crystal  symmetry  method  remark  result  lab value
TiC(100)/monolayer TiS₃  -  r2SCAN+rVV10  -  unrelaxed work of separation W_sep 0.511 J m-2; interfacial spacing 3.09 angstrom; WF of the contact 4.62 eV; VL shift on addition of the two-dimensional layer 0.341 eV  -
Rh(001) on a corundum-type In₂O₃(0001) substrate  -  r2SCAN+rVV10  -  interfacial separation 1.96 angstrom  -
rhombohedral AgScO₂(011̄2) with an orthorhombic Rb₂Se₃(110) overlayer  -  r2SCAN+rVV10 with HSE06 band edges  -  valence band discontinuity ΔEv (positive if higher in Rb₂Se₃) 0.874 eV; conduction band discontinuity ΔEc (positive if higher in Rb₂Se₃) -1.10 eV  -
tetragonal Sn(101)/rhombohedral KPrO₂(101̄4) interface, fit 3  -  r2SCAN+rVV10  this method failed a lab check: work of separation  separation work 0.645 J m-2  -
fcc Pt(100)/tetragonal AcOBr(001) interface  -  r2SCAN+rVV10  -  shortest interatomic distance across the interface 2.65 angstrom; interface dipole (ID) 1.22 eV  -
Ti₃Si  Pm3̄m  r²SCAN  -  magnetization M 0.00 Bohr magnetons per atom  -
hexagonal MoS₂(0001) with a hexagonal Mg(0001) overlayer, fit 2  -  r2SCAN+rVV10 with HSE06 band edges  this method failed a lab check: a barrier's change between two metals on one substrate  Schottky barrier height for electrons 0.548 eV; Schottky barrier height for holes 0.898 eV  -
TiAl(101) on a HfC(001) substrate  -  r2SCAN+rVV10  -  ideal work of separation (W_sep) 2.57 J m-2; work of adhesion (limited to the metal's work of cohesion) 2.57 J m-2; equilibrium wetting angle θeq 75.2 deg; interfacial separation 1.79 angstrom  -
tetragonal Si₃Ge(112) [diamond structure (110)] with a rhombohedral Bi₂Te₂Se(0001) overlayer  -  r2SCAN+rVV10 with HSE06 band edges  -  valence band discontinuity ΔEv (positive if higher in Bi₂Te₂Se) -0.356 eV; conduction band discontinuity ΔEc (positive if higher in Bi₂Te₂Se) -0.884 eV  -
δ-NbN(100)/cubic BaS(100) interface, fit 2  -  r2SCAN+rVV10  -  shortest interatomic distance across the interface 2.81 angstrom; interface dipole (ID) 0.921 eV  -
ZnSe(110) covered by Zn  -  r2SCAN with HSE06 band edges  this method failed a lab check: a barrier's change between two contacts on one III–V crystal; this method failed a lab check: a barrier's change between two nitrides or other such compounds on Si or Ge  Schottky barrier height for electrons 0.697 eV; Schottky barrier height for holes 1.59 eV  Zn on ZnSe: Schottky barrier for electrons 0.85 eV ((001) face, laterally homogeneous contact)
I41/a SrWO4(001) on I4/mmm Sr2TiO4(001)  -  r2SCAN+rVV10 with HSE06 band edges  -  valence band discontinuity ΔEv (positive if higher in SrWO₄) -0.665 eV; conduction band discontinuity ΔEc (positive if higher in SrWO₄) 1.75 eV  -
Pb(111) on W2C(111) (ζ-Fe2N structure)  -  r2SCAN+rVV10  -  ideal work of separation (W_sep) 1.95 J m-2; work of adhesion (limited to the metal's work of cohesion) 0.931 J m-2; equilibrium wetting angle θeq 0 deg; interfacial separation 1.86 angstrom  -
Mo0.25W0.75S2 on In2Se3-oct  -  r2SCAN+rVV10  -  binding energy per unit area 15.7 meV/Å²; interlayer spacing 3.41 angstrom; interfacial dipole shift -0.131 eV  -
R-3m SnSb2Te4(0001) on Pnma MoO3(100)  -  r2SCAN+rVV10  -  separation work 0.278 J m-2; shortest interatomic distance across the interface 3.20 angstrom; interface dipole (ID) -1.48 eV  -
Al₂Zn₃S₆  R3  r²SCAN  -  average volume per atom 20.7 A^3/atom  -